## bare rutile TiO2(110), ordered monolayer of the thiol C12H23F3S (R-SH → RS* + H*, R = 12,12,12-trifluorododecyl, H* on a surface anion), 2.61 molecules per nm², 1 per cell
r2SCAN+rVV10 on rev-vdW-DF2 geometries results
remark: not checked against measurements; sensitive to the slab's thickness
monolayer formation energy per molecule from the uncoated substrate and the vapor (negative values favorable): -2.00 eV

## bare Al(111), ordered monolayer of the amine C10H6F17N (R-NH2 → RNH2*, R = 1H,1H,2H,2H-perfluorodecyl), 2.9 molecules per nm², 1 per cell
BEEF-vdW on rev-vdW-DF2 geometries results
remark: not checked against measurements; a thicker slab binds a little more weakly
monolayer formation energy per molecule from the uncoated substrate and the vapor (negative values favorable): -1.18 eV

## clean rutile SnO2(110), ordered monolayer of the carboxylic acid C13H26O2 (R-COOH → RCOO* + H*, R = dodecyl, H* on a surface anion), coverage 2.33 molecules nm⁻², 1 per surface cell
BEEF-vdW on rev-vdW-DF2 geometries results
remark: not checked against measurements; sensitive to the slab's thickness
monolayer formation energy per molecule from the uncoated substrate and the vapor (negative values favorable): -2.98 eV

## pristine Ti(0001), ordered monolayer of the carboxylic acid C7H6O2 (R-COOH → RCOO* + ½ H2, R = phenyl), coverage 4.49 molecules nm⁻², 2 per surface cell
r2SCAN+rVV10 on rev-vdW-DF2 geometries results
remark: not checked against measurements; r2SCAN+rVV10's magnetism here may be an artefact; a carboxylate has bent over, and binds through its carbon too; without spin, though the layer may be magnetic
monolayer formation energy per molecule from the uncoated substrate and the vapor (negative values favorable): -5.69 eV

## clean RuAl(110) surface, ordered monolayer of the thiol C11H22S (R-SH → RS* + ½ H2, R = undec-10-enyl), coverage 3.19 molecules nm⁻², 2 per surface cell
BEEF-vdW on rev-vdW-DF2 geometries results
remark: not checked against measurements; r2SCAN+rVV10's magnetism here may be an artefact
monolayer formation energy per molecule from the uncoated substrate and the vapor (negative values favorable): -2.35 eV
Φ_bare: 4.91 eV

## clean NiAl(110) surface, ordered monolayer of the sulfonic acid C4H10O3S (R-SO3H → RSO3* + ½ H2, R = butyl), coverage 3.46 molecules nm⁻², 2 per surface cell
optB88-vdW on rev-vdW-DF2 geometries results
remark: not checked against measurements
monolayer formation energy per molecule from the uncoated substrate and the vapor (negative values favorable): -2.43 eV

## wurtzite ZnO, clean (10-10) surface, ordered monolayer of the carboxylic acid C12H24O3 (R-COOH → RCOO* + H*, R = 11-hydroxyundecyl, H* on a surface anion), coverage 3.98 molecules nm⁻², 2 per surface cell
rev-vdW-DF2 results
remark: not checked against measurements
monolayer formation energy per molecule from the uncoated substrate and the vapor (negative values favorable): -2.91 eV
energy change per unit area on reaction of the gas with the uncoated surface (negative if energy is released): -11.6 eV/nm²

## bare tetragonal SrTiO3(001), TiO2-ended, ordered monolayer of the phosphonic acid C18H39O3P (R-PO(OH)2 → RPO3H* + H*, R = octadecyl, H* on a surface anion), coverage 3.3 molecules nm⁻², 1 per surface cell
optB88-vdW on rev-vdW-DF2 geometries results
remark: not checked against measurements
monolayer formation energy per molecule from the uncoated substrate and the vapor (negative values favorable): -5.35 eV

## pristine Ir(111), ordered monolayer of the thiol C12H23F3S (R-SH → RS* + ½ H2, R = 12,12,12-trifluorododecyl), coverage 3.14 molecules nm⁻², 1 per surface cell
optB88-vdW on rev-vdW-DF2 geometries results
remark: not checked against measurements; a thicker slab probably binds a little more strongly
monolayer formation energy per molecule from the uncoated substrate and the vapor (negative values favorable): -3.14 eV

## bare Nb(110), ordered monolayer of the phosphonic acid C12H27O3P (R-PO(OH)2 → RPO3H* + ½ H2, R = dodecyl), 3.72 molecules per nm², 2 per cell
BEEF-vdW on rev-vdW-DF2 geometries results
remark: not checked against measurements
monolayer formation energy per molecule from the uncoated substrate and the vapor (negative values favorable): -3.47 eV
Φ_bare: 4.68 eV

## bare monoclinic ZrO2(001), ordered monolayer of the sulfonic acid C4H10O3S (R-SO3H → RSO3* + H*, R = butyl, H* on a surface anion), 2.48 molecules per nm², 2 per cell
optB88-vdW on rev-vdW-DF2 geometries results
remark: not checked against measurements; the surface may rebuild to a lower form; includes a rearrangement of the surface
monolayer formation energy per molecule from the uncoated substrate and the vapor (negative values favorable): -3.25 eV

## clean TiC(100) surface, ordered monolayer of the phosphonic acid C6H7O3P (R-PO(OH)2 → RPO3H* + ½ H2, R = phenyl), coverage 3.57 molecules nm⁻², 1 per surface cell
rev-vdW-DF2 results
remark: not checked against measurements
monolayer formation energy per molecule from the uncoated substrate and the vapor (negative values favorable): -2.12 eV
energy change per unit area on reaction of the gas with the uncoated surface (negative if energy is released): -7.6 eV/nm²
Φ_bare: 4.68 eV